With HSE06 hybrid DFT, we obtain for C on O's site next to Mg on Hf's site in monoclinic HfO2 (P21/c) (charge 0, spin 1, on the O site with 3 Hf at a mean 2.08 Å, about C1 symmetry, nucleus: O with 4 Hf at 2.10 to 2.28 Å, 2.59 Å from the atom with the most spin) (remark: the ground state is unsure) a N_p↑ − N_p↓ in the atom's PAW sphere of 0.026 electrons.
Calculations on Ca on Al's site next to Zn on Al's site in alpha-Al2O3 (R-3c) (charge -1, spin 1/2, about C1 symmetry, nucleus: O with 3 Al at 1.85 to 1.97 Å, with the most spin) with HSE06 hybrid DFT yield a N_p↑ − N_p↓ in the atom's PAW sphere of 0.421 electrons.
Calculations on Li substituting for Zr in m-zirconium(IV) oxide (charge -2, spin 1/2, about C1 symmetry, nucleus: O with 2 Zr at 2.17 to 2.23 Å and 1 Li at 2.18 Å, with the most spin) with HSE06 hybrid DFT (remark: this charge is never the stable one) yield a N_p↑ − N_p↓ in the atom's PAW sphere of 0.701 electrons.